Q: What does r2SCAN+rVV10 give for a single Rh atom adsorbed on Au(111) (remark: functionals disagree on its spin)?
A: The nearest Au neighbor distance at the minimum-energy binding site is 2.59 Å, the Δz from the clean surface's topmost atom, at the most stable binding site is 1.84 Å, the Bader charge at the preferred adsorption site is 0.20 e, the abs(μ_spin) on the adatom (Hirshfeld, lowest site) is 1.23 μB and the hcp-site energy referenced to the fcc site is 0.089 eV.